First-principles data

1. Li3Mg2RhO6 (space group C2/m): DFT (r2SCAN) electric field gradient V_zz at Mg 0.23 ×10²¹ V/m², asymmetry parameter η of the Mg EFG tensor 0.09, magnitude of e²qQ/h at the Mg site 1.11 MHz, highest NQR transition frequency for Mg 0.331 MHz, electric field gradient V_zz at Rh 12.0 ×10²¹ V/m², asymmetry parameter η of the Rh EFG tensor 0.02